{"compound": "In3Pd2ScTi2", "space_group": "Amm2, No. 38", "method": "DFT-r2SCAN", "E(best non-AM order) − E(best AM order) [meV per magnetic atom]": 2.1}
{"compound": "AlCo2Nb2", "space_group": "P4/mbm, No. 127", "method": "DFT-r2SCAN", "E(best non-AM order) − E(best AM order) [meV per magnetic atom]": 5.4}